First-principles data

Formula & Symmetry & Theory & Remark & E$_{mix}$ (ref. Na$_2$CuF$_4$ and Na$_2$PdF$_4$, both P21/c) [meV atom⁻¹] \\
\hline
Na$_4$CuPdF$_8$ & P$\bar{1}$, #2 & DFT-r2SCAN & doubtful: the cell and its end members may not have kept one structure & 19.93 \\